When Sn diffusion along the Σ11 (113)[1-10] symmetric tilt grain boundary in fcc Ir is calculated with RPBE (remark: the same calculation in r2SCAN missed its lab check), the migration energy of the Sn–vacancy pair on Ir sites along [1-10] is 1.91 eV and the migration energy of the Sn–vacancy pair on Ir sites along [33-2] is 2.81 eV.